Q: What does r2SCAN+U give for the tungsten rhenium fluoride WReF8 [Cmmm]?
A: The magnetic moment is 0.00 μB per atom.

Q: What does DFT (PBEsol) give for TlTiWO5F [Ima2]?
A: The volume is 15.3 Å³ per atom.

Q: What does r2SCAN+U give for the rubidium manganese fluoride RbMnF4 [C2/m]?
A: The formation energy is -2.95 eV per atom.

Task: estimate the r2SCAN+rVV10 result for CsLi2Cl3 [Cmc21].
Answer: magnetic moment 0.00 μB per atom

Q: What does r2SCAN+rVV10 give for the potassium niobium vanadium chloride K2NbVCl6 [P-3m1]?
A: The formation energy is -1.84 eV per atom.

Task: estimate the r2SCAN+rVV10 result for KNb(BO3)2 [R-3].
Answer: energy above competing phases 31 meV/atom

Q: What does r2SCAN meta-GGA give for the zirconium palladium phosphide ZrPdP [Pnma]?
A: The formation energy is -1.16 eV per atom.

Q: What does r2SCAN+U give for the sodium nickel ruthenium oxide NaNiRuO4 [P-1]?
A: The energy above competing phases is 31 meV/atom.

Q: What does HSE06 hybrid DFT give for α-PdCl2 [Pnnm]?
A: The calculated least direct gap is 2.80 eV.

Q: What does r2SCAN meta-GGA give for ThIr2C [P6222]?
A: The shear modulus is 42 GPa and the Young's modulus is 117 GPa.

Q: What does DFT (PBE) give for the sodium lithium vanadium chloride NaLiV2Cl6 [P312]?
A: The volume is 22.2 Å³ per atom.

Task: estimate the r2SCAN meta-GGA result for the manganese antimonide MnSb [F-43m].
Answer: formation energy 0.09 eV per atom
In experiments on MnSb (hexagonal, P63/mmc), the formation enthalpy is -27.2 kJ/mol (298 K).

Q: What does HSE06 hybrid DFT give for the nickel platinum sulfide NiPtS2 [Pmmm]?
A: The calculated least direct gap is 1.14 eV.

Task: estimate the r2SCAN meta-GGA result for the zinc tantalum sulfide ZnTa2S4 [Pnnm].
Answer: volume 17.4 Å³ per atom

Q: What does r2SCAN meta-GGA give for Na13Ca2U2P3 [R-3m]?
A: The calculated band gap is 0.00 eV.

Task: estimate the r2SCAN meta-GGA result for Ta2CoBe3 [P63/mmc].
Answer: largest atomic moment 1.10 μB, magnetisation 0.00 T, size of the spin polarisation at Fermi level 0.0 % and lead of parallel spins over the best other order -19 meV per magnetic atom

Q: What does r2SCAN+rVV10 give for the Ca-Hg-Sn compound CaHgSn [P63/mmc]?
A: The volume is 26.7 Å³ per atom.

Q: What does AFQMC on cohesion (with the RPA's size correction) give for Ba2Pb(BO3)2 [C2/m]?
A: The cohesive energy by AFQMC is 5.92 eV per atom and the share of the cohesive energy that comes from correlation is 33 %.

Task: estimate the r2SCAN+rVV10 result for the sodium phosphide Na2P3 [C2/m].
Answer: magnetic moment 0.00 μB per atom

Task: estimate the r2SCAN meta-GGA result for the Tc-Ir-Al compound TcIrAl2 [Fm-3m].
Answer: volume 13.6 Å³ per atom

Q: What does r2SCAN+rVV10 give for the strontium lead oxide Sr4PbO5 [C2/m]?
A: The formation energy is -2.67 eV per atom.

Task: estimate the r2SCAN+U result for PbNiO3 [Pnma].
Answer: largest altermagnetic splitting 0.21 eV, mean altermagnetic splitting 0.021 eV and lead of the best altermagnetic order over the best other 13.2 meV per magnetic atom

Task: estimate the r2SCAN+rVV10 result for the cesium barium niobium selenide CsBaNb2Se6 [P-6m2].
Answer: volume 27.6 Å³ per atom

Task: estimate the HSE06 hybrid DFT result for ZnBe4O5 [Pna21].
Answer: volume 7.7 Å³ per atom

Task: estimate the r2SCAN meta-GGA result for K2TiO3 [Cmcm].
Answer: density 3.04 g/cm³, energy above competing phases -49 meV/atom and cohesive energy 5.14 eV/atom
Experimentally, it has a density of 3.1 g/cm³.

Q: What does DD-r2SCANH with spin-orbit coupling give for β-BiNbO4?
A: The excess of the least direct gap over the band gap by DD-r2SCANH is 0.01 eV.

Q: What does r2SCAN meta-GGA give for NaRuAs [P4/nmm]?
A: The formation energy is -0.50 eV per atom.

Q: What does r2SCAN meta-GGA give for MoB [I41/amd]?
A: The density is 8.58 g/cm³, the energy above competing phases is -106 meV/atom and the states at Fermi level is 0.32 per eV per atom.
As measured, it has a density of 8.65 g/cm³ (α).

Task: estimate the DFT (PBE) result for the Y-Au-In compound YAu8In [Pm].
Answer: density 15.37 g/cm³, energy above competing phases 17 meV/atom, cohesive energy 3.42 eV/atom and states at Fermi level 0.31 per eV per atom

Task: estimate the DD-r2SCANH with spin-orbit coupling result for the mercury palladium fluoride HgPdF4 [I4/mcm].
Answer: calculated band gap 3.47 eV

Q: What does r2SCAN meta-GGA give for the Na-Tl-Bi compound Na2Tl5Bi [I4/mmm]?
A: The volume is 28.7 Å³ per atom.

Task: estimate the PBEsol, harmonic result for the sodium ruthenium phosphide NaRu3P3 [I4/mmm] (element: Ru).
Answer: lowest optical phonon at Γ (negative if imaginary) by PBEsol 56 cm⁻¹, highest phonon at Γ without the LO shift by PBEsol 491 cm⁻¹, lowest phonon among the waves that double the cell (negative if imaginary) by PBEsol 29 cm⁻¹, most imaginary phonon (negative, or 0 if there is none) by PBEsol 0 cm⁻¹, top of the phonon spectrum by PBEsol 492 cm⁻¹ and mean phonon frequency by PBEsol 262 cm⁻¹